When the gas-phase dissociation GeMe3(StBu) → GeMe3 + StBu is calculated with r2SCAN-D4//ωB97X-D3(BJ) (remark: not checked against measurements), the bond strength (BDE, 0 K) is 3.24 eV. We ran transition-state theory on ωB97M(2)//PBE0-D3(BJ) with Lindemann falloff on the gas-phase reaction Al(CH3CH(CH2)CH3)2F → AlH(CH3CH(CH2)CH3)F + CH3C(CH2)CH3 (remark: the same calculation in ωB97M-V missed its lab check on main-group rates) and found that its log10 k(T, p) in s⁻¹ for T = 300 °C, p = 100 Pa, bath gas N₂ is 1.5. We ran r2SCAN on HSE06 geometries on B on Si's site next to N on O's site in α-quartz SiO2 [P3221] (charge +1, spin 1/2, about C1 symmetry, nucleus: Si with 3 O at 1.59 to 1.60 Å and 1 N at 1.89 Å, 1.89 Å from the atom with the most spin) (remark: the isotropic part lacks core polarization) and found that its Si-29 contact hyperfine constant is 28.4 MHz and its b(²⁹Si) (A∥ = a + 2b) is 0.79 MHz. When the gas-phase dissociation SeH(OtBu) → SeH + OtBu is calculated with B2GP-PLYP-D3(BJ)//ωB97X-D3(BJ) (remark: not checked against measurements), the bond strength (BDE, 0 K) is 2.22 eV. When substitutional N on the O site in amorphous Ga-Zn-O (Ga:Zn = 1:2) (at an O site originally bonded to Zn at 1.96 Å, Zn at 1.97 Å, Zn at 1.99 Å, Zn at 2.00 Å) is calculated with DD-PBE0 (remark: a learned potential made the glass; not checked against measurements, and a related check on crystals missed; one site in one model), the energy change on filling the oxygen vacancy from ½N₂ (charge 0 before and -1 after, Fermi level at the conduction band edge, negative if favourable) is -0.49 eV and the energy change on filling the oxygen vacancy from ½N₂ (charge +2 before and -1 after, Fermi level at the conduction band edge, negative if favourable) is -2.31 eV. When AlH(N(CH₃)₂)2 adsorbed on the (111) surface of Al₃Sc terminated by both Al and Sc is calculated with RPBE//rev-vdW-DF2 (remark: the same calculation in rev-vdW-DF2 missed its lab check), the adsorption energy (negative values indicate binding) is -0.93 eV and the formation energy referenced to solid Al and gas-phase CH₄, NH₃ and H₂ is 3.63 eV. When Pt(110)-(1×2), with missing rows is calculated with RPBE, the work function φ is 5.3 eV. We ran CCSD(T)//ωB97X-D3(BJ) on gaseous TaF3Cl2 (name: dichlorotrifluorotantalum) (remark: not checked against measurements) and found that its vertical IP is 12.73 eV, its IE_ad is 11.04 eV, its vertical EA is 1.16 eV, its EA_adiab is 1.95 eV and its anion vertical electron detachment energy (VEDE) is 2.54 eV. When oxygen interstitial at the Σ75 asymmetric grain boundary (3 -4 0)/(2 -11 10) in face-centered cubic copper, misorientation angle 52.2° (site ranked 1 of 96 from the most stable by a learned potential, 1.04 solute atoms per nm²) is calculated with LAK + Landauer transport (remark: the same calculation in r2SCAN missed its lab check on pure metals' clean boundaries; may depend on the cell's size; may not be converged), the solute-induced increase in specific grain boundary resistance is 0.084 fΩ m², the areal resistance is 0.286 fΩ m², the average probability of electron reflection is 25.0 % and the Landauer conductance per unit cross-sectional area is 0.8749 ×10¹⁵ S/m². We ran rev-vdW-DF2 with spin-orbit coupling on the MoSSe/WSe₂ bilayer (AbA BaB stacking, top layer ordered Se-Mo-S from the interface outward) (sites lettered from the bottom, anions in capitals, strained to a common lattice) (remark: not checked against measurements) and found that its calculated band gap is 1.0 eV. We ran r2SCAN+rVV10//rev-vdW-DF2 on CH₃NH₂* dissociation to CH₂NH₂* + H* at the (10-15) surface of ruthenium (remark: not checked against measurements) and found that its reaction energy for separately adsorbed reactants and products is -0.51 eV. When lone niobium adatom on suspended monolayer 1H-MoS₂ with one oxygen dopant replacing an S atom of the upper face is calculated with RPBE on r2SCAN+rVV10 geometries (remark: the same calculation in r2SCAN+rVV10 missed its lab check; a lower state that displaces an atom of the sheet isn't counted), the E_sheet + E_free atom − E_sheet+atom at the most stable site is 2.64 eV and the relative energy of the deepest site (zero: adatom on pristine sheet) is -0.48 eV. We ran harmonic transition-state theory on RPBE//rev-vdW-DF2 on the reaction AlCl* → Al* + Cl* on Al/Ni-terminated NiAl(110) precovered with 10.7 O per nm² (0.94 nm² cell) (remark: the surface itself rearranges; only an estimate, as no saddle converged) and found that its base-10 logarithm of the forward reaction rate constant in s⁻¹ at 200 °C is -5.8, its base-10 logarithm of the forward reaction rate constant in s⁻¹ at 300 °C is -2.5, its base-10 logarithm of the forward reaction rate constant in s⁻¹ at 400 °C is -0.2 and its log10 of the reverse reaction rate per site in s⁻¹ at unit coverages and 300 °C is 13.1. We ran r2SCAN+rVV10 on a lone W ad-atom on Al(111) (remark: this method missed its lab check on barriers; the search for paths was incomplete; functionals disagree on its spin) and found that its hopping diffusion barrier E_hop along the lowest-barrier direction is 0.210 eV. When SiH₂/monolayer MoS₂, freestanding (coverage 0.72 per nm², intact) is calculated with r2SCAN+rVV10, the Bader net charge on the adsorbed molecule or its fragments is 0.25 e and the change in vacuum level on adsorption is 0.12 eV. We ran r2SCAN on an O atom (bonded to 4 In at 2.12 to 2.34 Å) in glassy In₂O₃ (defect-free, quenched sample 3) (remark: such values missed their lab check; a learned potential made the glass) and found that its ¹⁷O C_Q is 2.28 MHz and its η (EFG) is 0.56. We ran a mean-field microkinetic model on RPBE//rev-vdW-DF2 (worse than guessing on published processes) on thermal ALD of Mo on Mo(110) from Mo(CH2CHCH2)4, then O3, then H2 (doses: 10 Pa for 2 s then 100 Pa for 10 s then 100 Pa for 10 s, with 5 s purges) (remark: this model missed its lab check; the precursor already loosens a ligand as it lands; the model has no sink for the precursor's carbon, so any that stays limits growth; saturation is unsure, as dense layers rebuild the surface; self-limited growth) and found that its net Mo atom uptake per ALD cycle at 400 °C is 0.92 atoms/nm². When an O atom (bonded to 1 In, 1 Ga and 2 Zn; 3.73 Å from the defect) at an O vacancy holding one H (charge +1; as H on metal; the missing O was bonded to 2 In and 1 Zn; nearest metals In at 2.1 Å, In at 2.1 Å, Zn at 2.3 Å, Ga at 2.9 Å and Zn at 3.1 Å) in glassy InGaZnO₄ is calculated with r2SCAN (remark: not checked against measurements; a learned potential made the glass; the structure isn't a minimum in HSE06; without the cell's charged background, about 0.2 eV higher per unit of positive charge; with the core hole its sign may differ), the initial-state ΔBE(O 1s) vs. the O mean in the defect-free film is -0.83 eV and the initial-state oxygen 1s core-electron binding energy minus that of the same atom without the defect is -0.04 eV. We ran r2SCAN on a Zn atom (bonded to 4 O; 2.08 Å from the defect) at an O vacancy (charge +2; the missing O was bonded to 4 Zn; nearest metals Zn at 2.0 Å, Zn at 2.1 Å, Zn at 2.2 Å, Zn at 2.8 Å and Zn at 3.3 Å) in a-InGaZnO (In:Ga:Zn = 1:1:4) (remark: not checked against measurements; a learned potential made the glass; without the cell's charged background, about 0.2 eV higher per unit of positive charge; with the core hole its sign may differ) and found that its initial-state ΔBE(Zn 1s) vs. the Zn mean in the defect-free film is 0.18 eV and its initial-state zinc 1s core-electron binding energy minus that of the same atom without the defect is 0.22 eV. We ran r2SCAN with HSE06 band edges on the Wᵢ defect in Al₇InN₈ [No. 8] (an ordered alloy, with chemical potentials relative to the elements of -1.09 eV for W) (remark: a lower state may be missing; an unsure finite-size correction; not checked against measurements) and found that its E_form at the VBM (q = +6) is 1.24 eV, its E_form at the VBM (q = +5) is 1.32 eV, its E_form at the VBM (q = +4) is 1.54 eV and its E_form at the VBM (q = +3) is 2.76 eV. When a 4-layer stack of H-MoTe2 in AbA CaC BcB CbC stacking (sites lettered from the bottom, anions in capitals) is calculated with HSE06 on r2SCAN+rVV10 geometries (remark: not checked against measurements), the fraction of the CBM state localized on layer 1 from the bottom is 4 %, the fraction of the CBM state localized on layer 2 from the bottom is 21 %, the fraction of the CBM state localized on layer 3 from the bottom is 47 % and the fraction of the CBM state localized on layer 4 from the bottom is 27 %. We ran LAK on r2SCAN geometries on an O atom (bonded to 2 In and 2 Zn; 3.60 Å from the defect) at an O vacancy (charge 0; the missing O was bonded to 2 In and 2 Zn; nearest metals Zn at 1.7 Å, In at 1.8 Å, In at 2.1 Å, Zn at 2.9 Å and Zn at 3.5 Å) in indium zinc oxide (amorphous, 1 In per 2 Zn) (remark: such values missed their lab check; a learned potential made the glass; it may ionize in a larger cell) and found that its ¹⁷O C_Q is 2.23 MHz. We ran HSE06 ΔSCF on r2SCAN+rVV10 geometries on a surface O atom (bonded to Hf, and to Hf of the adsorbate; level with the adsorbate-free surface's top heavy atom) beside the adsorbed product of the step O-H* + O-Hf(NEtMe)3* → (O)2Hf(NEtMe)2* + HNEtMe (earlier: Hf(NEtMe)4 binds at O-H and loses NEtMe as HNEtMe) on hydroxylated monoclinic HfO2(-111), with 2.3 terminal OH and 2.3 bridging OH per nm² (coverage 0.76 per nm²) (remark: its lab check passed, but had no case like this; the product may have lower forms) and found that its BE(O 1s) relative to E_vac of the surface prior to adsorption (single-line experimental calibration) is 534.56 eV and its O 1s CLS relative to the substrate component is -0.63 eV. We ran r2SCAN ΔSCF on r2SCAN+rVV10 geometries on an F atom (bonded to Ti of the surface) of reacted F2 (split into 2 × F (on Ti)) on clean anatase TiO₂(101) surface (coverage 0.86 per nm²) (remark: not checked against measurements; other products may be lower) and found that its F 1s binding energy minus that of F bonded to F in gaseous F₂ is -7.31 eV, its F 1s core-level shift in the initial-state approximation (referenced to F bonded to F in gas-phase F₂) is -3.67 eV and its core-hole screening component of the F 1s XPS shift relative to F-bonded F in gaseous F₂ is -3.64 eV.